Simulation summary

Crystal & System & Functional & Remark & Relative energy with respect to the ferroelectric Pca2_1 film [meV per formula unit] \\
\hline
(Y, Ta) co-doped monoclinic Hf$_{0.5}$Zr$_{0.5}$O$_2$ (P21/c) with 6.25% Y and 6.25% Ta on the cation sites & coherent with the (001) plane of the polar phase at +2% biaxial strain, in its own most stable orientation, one SQS supercell (Hf$_{14}$Zr$_{14}$Y$_2$Ta$_2$O$_{64}$) & DFT (r2SCAN) & not checked against measurements & -80.2 \\
polar orthorhombic ZrO$_2$ (space group Pca2₁) & -2% biaxial strain relative to the polar phase's (101) plane, lowest-energy orientation for this phase & DFT (r2SCAN) & not checked against measurements & 0.0 \\